crystal	functional	remark	thermochemical onset at 0 K [eV]
the gas-phase dissociative ionization e⁻ + W(NtBu)(NMe2) → W(NMe2) + NtBu⁺ (rearranged) + 2 e⁻	ωB97M-V//ωB97X-D3(BJ)	not checked against measurements; a ground state's spin is unsure	11.12